Simulation summary

With PBE against the same structure, we obtain for LiF in P42/mnm (compare: structure) a PBE energy above the lower-lying structure in the trial's report of -1 meV atom⁻¹.
Calculations on CaAl2S4 in I-4 (compare: structure) with PBE against the same structure yield a PBE energy above the lower-lying structure in the trial's report of 41 meV atom⁻¹.
With PBE against the same structure, we obtain for Pt1 Si1 Zn1 in F$\bar{4}$3m, #216 (compare: structure) a PBE energy above the lower-lying structure in the trial's report of 62 meV atom⁻¹.